PBEsol on rescaled r²SCAN geometries predicts that a free-standing (110) nanofilm (thickness 1.13 nm) of MoSi₂ (I4/mmm, #139) (5 atomic layers, with 5.6 O atoms/nm² adsorbed in an ordered layer on the top face, 300 K, current along [1-1-1]) (remark: not checked against measurements) has a G_ball/W of 4.23 G₀/nm, a ballistic conductance normalised to cross-sectional area of 0.290 ×10¹⁵ S/m², a specific ballistic conductance (G/A) divided by its bulk value of 1.86, a CRTA conductivity divided by the bulk value at identical τ of 1.09 and a ballistic conductance normalized to the clean-film value in the same crystallographic direction of 0.847. PBEsol on rescaled r²SCAN geometries gives a free-standing (111) nanofilm (thickness 2.36 nm) of Al₃Sc (Pm3̄m, #221) (10 atomic layers, 300 K, current along [1-21]) (remark: not checked against measurements) a G_ball/W (ΔE_F = -0.2 eV) of 12.7 G₀/nm, a G_ball/W (ΔE_F = -0.1 eV) of 12.0 G₀/nm, a G_ball/W (ΔE_F = +0.1 eV) of 10.8 G₀/nm and a G_ball/W (ΔE_F = +0.2 eV) of 10.6 G₀/nm.